First-principles data

Within DFT-PBE, epsilon-Ag3Sn (uniaxial strain ε = -1.6% along [001]) is found to have a longest distance from Sn to its first shell of neighbours of 3.074 Å and a mean transverse strain of 0.650 %.
Within DFT-PBE, Ti2TaNbRu4 (space group P4/mmm) (-2% uniaxial strain along [110]) is found to have a volume of 15.2 Å³ per atom.